First-principles data

hydroxyl-terminated α-Al$_{2}$O$_{3}$(0001) (15.3 μ-OH/nm²), band of the antisymmetric C-H stretch of CH3 bonded to C (mixed with the antisymmetric C-H stretch of CH2 bonded to C and Zn; 2 modes per cell) at the reacting site after the step O-SiMe3* + ZnEt2 → O-ZnEt* + SiMe3Et (earlier: SiMe3(NMe2) binds at O-H and loses NMe2 as HNMe2), slab model with a cell area of 1.4 nm² / rev-vdW-DF2 (remark: such values missed their lab check in r2SCAN+rVV10; the product may have lower forms) / intensity-weighted average harmonic wavenumber: 2953 cm⁻¹